DFT results

1. Ba3NpS6 (R-3c, no. 167): r2SCAN+rVV10 average volume per atom 30.3 Å³ per atom
2. Mn2TeS6 (C2/m, no. 12): r2SCAN+rVV10 average volume per atom 20.7 Å³ per atom
3. SrMg7Al5 (Imm2, no. 44): DFT-r2SCAN average volume per atom 21.4 Å³ per atom
4. LaCu2As2 (P4/nmm): DFT-r2SCAN average volume per atom 18.5 Å³ per atom